Computed values

| Compound | Space group | Case | Theory | Result |
|---|---|---|---|---|
| barium zirconium oxide BaZr2O5 | C2/m | T/K = 300 | r²SCAN | wavenumber below which modes carry 50% of the heat in a polycrystal with 100 nm grains 109 cm⁻¹; wavenumber below which modes carry 90% of the heat in a polycrystal with 100 nm grains 457 cm⁻¹ |
| K-Cd-Pb compound K2CdPb | Cmcm | - | r²SCAN | phonon band center 76 cm⁻¹; Debye temperature from the first moment of the phonon density of states 146 K; largest gap in the vibrational density of states (VDOS) 9 cm⁻¹; ZPE 14.2 meV per atom; constant-volume specific heat capacity at 298 K 0.247 J/(g K) |
| Ba2Sn3S8 | C2/m | at 300 K | r2SCAN+rVV10 | wavenumber below which modes carry 50% of the heat in a polycrystal with 100 nm grains 40 cm⁻¹; wavenumber below which modes carry 90% of the heat in a polycrystal with 100 nm grains 113 cm⁻¹ |
| SrNi4O8 | R-3m | - | r2SCAN+U | percent change in lattice parameter a per 1% change in volume 0.22; % change in c per 1% change in cell volume 0.56 |